Q: What does LDA give for ScAgCuAl [F4̄3m]?
A: The formation energy is -0.40 eV per atom.

Q: What does TM give for Pb₂BiSbTe₅ [P1] (remark: doubtful: it includes the strain energy of another functional's geometry)?
A: The formation energy is -0.21 eV per atom.

Q: What does LDA give for Ta5MoSi2 [P-4m2] (remark: doubtful: it includes the strain energy of another functional's geometry)?
A: The formation energy is -0.34 eV per atom.

Task: estimate the PBEsol result for CsGeBiI₆ [P312].
Answer: formation energy -0.85 eV per atom

Q: What does r2SCAN give for RbPdAu₃C₆N₆ [P312]?
A: The formation energy is 0.26 eV per atom.

Task: estimate the SevenNet-l3i5 (machine-learned potential) result for CuPt [Pmma].
Answer: formation energy -0.12 eV per atom

Q: What does optPBE-vdW give for TiCo₅As [P4/mmm] (remark: doubtful: it includes the strain energy of another functional's geometry)?
A: The formation energy is -0.13 eV per atom.

Task: estimate the SOGGA result for KBaBi [F-43m].
Answer: formation energy -0.64 eV per atom